Simulation summary

Formula	Space group	System	Theory	Calculated band gap [eV]
monoclinic MoTa3	C2/m, No. 12	-	HSE06	0.00
Zn2MgSrGe2	-	(11-20)-cut slab, thickness ≈ 9 Å, indices referred to the ordered cell, In substituted for the outermost Zn	LDA	0.00
Al2B2N3As	Cm	(010) surface, 5.3 Å film	HSE06	2.24
RuRh4Pt4	I4/mmm	(100) surface, 16.3 Å film	rMS-RPBEl	0.00
NiHf2GeSi	-	(010)-cut slab, thickness ≈ 8 Å, indices referred to the ordered cell, Pd substituted for the outermost Ge	HSE06	0.00
orthorhombic Mn2TaB4(010) surface	Immm, No. 71	7.8 Å thin film	HSE06	0.00
monoclinic SnCu2BeS4	C2, No. 5	-	SCAN0	2.62
tetragonal CoMnS2	P-4m2, No. 115	-	HSEsol	0.00